amorphous Al2O3 with 7.2 OH per nm², reaction O-H* + SiCl4 → O-SiCl3* + HCl, 1.11 nm² cell / rev-vdW-DF2//r2SCAN+rVV10 (remark: r2SCAN+rVV10 missed its lab check on barriers; a lower path may exist; an adduct forms first, over the path's highest saddle; one patch of a glass that a learned potential made; the slab has a lower form) / transition-state energy of an earlier step on adsorption (relative to the separated reactants): -0.34 eV